{"formula": "ordered ScSe₀.₅S₀.₅", "sg": "No. 194", "xc": "r2SCAN", "length of lattice vector a [angstrom]": 3.722, "unit-cell edge length c [angstrom]": 12.61}
{"formula": "Ga₃PdSc₄", "sg": "No. 25", "case": "Ta-on-Sc substitution (Ta_Sc) (next to 7 Ga), 1 out of 16", "xc": "r2SCAN", "length of lattice vector a [angstrom]": 3.504, "b-axis lattice constant [angstrom]": 4.171, "unit-cell edge length c [angstrom]": 10.42, "⟨dNN⟩ (dopant site, 7-fold coordination) [angstrom]": 2.784, "lattice volume change on a per-atom basis [%]": -1.425}
{"formula": "NiFeK₂Cl₆", "sg": "No. 5", "xc": "PBEsol", "remark": "doubtful", "length of lattice vector a [angstrom]": 11.70}
{"formula": "Ga₂Zn₂Au₂Ca", "sg": "No. 166", "xc": "r2SCAN", "length of lattice vector a [angstrom]": 4.367, "unit-cell edge length c [angstrom]": 24.46}
{"formula": "Zn₃SSe₂", "sg": "No. 9", "xc": "HSE06", "length of lattice vector a [angstrom]": 6.868, "b-axis lattice constant [angstrom]": 11.90, "unit-cell edge length c [angstrom]": 6.865, "ρ_calc [g cm⁻³]": 4.849, "nearest-neighbor distance averaged over all atoms [angstrom]": 2.392, "conventional-cell β [deg]": 109.4}
{"formula": "CuNO₃", "sg": "No. 167", "case": "P-on-N substitution (P_N), 1 out of 8", "xc": "r2SCAN", "length of lattice vector a [angstrom]": 4.737, "unit-cell edge length c [angstrom]": 15.59, "⟨dNN⟩ (dopant site, 3-fold coordination) [angstrom]": 1.484, "lattice volume change on a per-atom basis [%]": 2.163}
{"formula": "AgAlSe2O8", "sg": "C2/m", "xc": "HSE06", "length of lattice vector a [angstrom]": 8.236, "b-axis lattice constant [angstrom]": 5.300, "unit-cell edge length c [angstrom]": 7.609, "ρ_calc [g cm⁻³]": 4.210, "nearest-neighbor distance averaged over all atoms [angstrom]": 1.709, "conventional-cell β [deg]": 88.28}
{"formula": "Hg3AsS4Br", "sg": "P63mc", "case": "Tl substituting for Hg, 1 in 12", "xc": "r2SCAN", "length of lattice vector a [angstrom]": 7.527, "unit-cell edge length c [angstrom]": 9.614, "⟨dNN⟩ (dopant site, 3-fold coordination) [angstrom]": 2.769, "lattice volume change on a per-atom basis [%]": 0.793}